Simulation summary

Compound  Space group  System  Functional  Theoretical VBM–CBM gap [eV]
europium orthovanadate (EuVO4)  I41/amd, No. 141  -  PBEsol  0.0
YCd4O(BO3)3  Cm, No. 8  on the r2SCAN structure  LAK  2.9